Calculated properties

Q: What does N12 give for Na2LaRuO6 [I4/mmm, tetragonal]?
A: The density of states N(E) averaged over approximately E_F ± 0.4 eV is 0.468 states/eV per atom.

Q: What does r²SCAN give for TiNiSi [P-62m, hexagonal]?
A: The ΔE_f is -0.83 eV per atom.